Simulation summary

At the r2SCAN+rVV10 level, PrClF2 (P2_1/m, no. 11) shows an energy of formation of -3.90 eV/atom. At the DFT (r2SCAN) level, Sr3Ca3CuNi4O15 (C2, no. 5) shows a bulk modulus of 113 GPa. At the DFT (PBEsol) level, Mo3Ni20B6 (Fm-3m, no. 225) shows a bulk modulus of 271 GPa. According to DFT (r2SCAN), GaAl3Ge2SbAs3 (R3m, no. 160) has a net moment of 0.00 μB/atom.